First-principles data

revTPSS predicts that CoSi2 [C2/m] (remark: doubtful: it includes the strain energy of another functional's geometry) has a formation energy of -0.5 eV/atom. In the lab, CoSi2 (Fm-3m) shows a formation enthalpy of -102.9 kJ/mol.

TASK predicts that EuNi2In2 [C2/m] has a DOS within ~0.2 eV of EF of 0.928 states/eV per atom, a spin polarization P close to the Fermi level of 43.60 % and a largest on-site spin moment of 6.542 μ_B.